Computed values

Within PET-OMat-S (machine-learned potential), Pb3Se2Te [#12] (C2/m-ordered) is found to have an energy relative to the C2/c ordering of -2.773 meV per atom.